Simulation summary

B3LYP predicts that a neutral Ge antisite on the Si site (GeSi) (site 6 of 6) in ordered Sn0.1875Ge0.4375Si0.375 (space group Cm) (48-atom cell) has a computed widest band gap in the vicinity of the Fermi level of 0.440 eV and a computed ε(lowest unoccupied) − ε(highest occupied) of 0.440 eV.
r2SCAN meta-GGA predicts that substitutional Mo on the Ti site (MoTi) (site 2 of 2) in barium lanthanum titanium oxide (Ba2LaTi3O9) (space group P2/m) (1 in 6) has an electronic DOS in a window of about ±0.4 eV centered on the Fermi energy of 0.155 states/eV per atom, a spin polarization near E_F of -49.39 %, a net spin magnetisation per cell of 2 Bohr magnetons and a largest single-site spin moment (m_max) of 1.411 Bohr magnetons.
DFT (PBEsol) gives titanium zinc arsenide (Ti6ZnAs2) (space group P-62m) a ΔH_f of -0.64 eV/atom.
r2SCAN+SOC predicts that Zr substituting for Ta (site 2 of 4) in Ta4WTiC6 (space group P3m1) (1 in 16) has an electronic DOS in a window of about ±0.4 eV centered on the Fermi energy of 0.302 states/eV per atom.